cubic AuMn [Pm-3m] (same cell size and shape as VMn) was studied in SevenNet-l3i5 (machine-learned potential), where its bulk modulus equals 622 GPa.
Within PBE, monoclinic Al4AsP3 [Cm] is found to have a bulk modulus of 79 GPa.